{"formula": "BaCa2Ag3O6", "sg": "C2/m", "xc": "DFT (r2SCAN)", "density of states within about 0.4 eV of the Fermi level [states/eV per atom]": 0.154}
{"formula": "MgSnS₂", "sg": "Pmmm, No. 47", "xc": "DFT (r2SCAN)", "density of states within about 0.4 eV of the Fermi level [states/eV per atom]": 0.053}
{"formula": "AuGe₄", "sg": "P3₁21, No. 152", "xc": "DFT (PBEsol)", "density of states within about 0.4 eV of the Fermi level [states/eV per atom]": 0.439}
{"formula": "TiSn₂", "sg": "Fddd, No. 70", "case": "on the lattice of MoSn2", "xc": "DFT (LDA)", "density of states within about 0.4 eV of the Fermi level [states/eV per atom]": 0.727}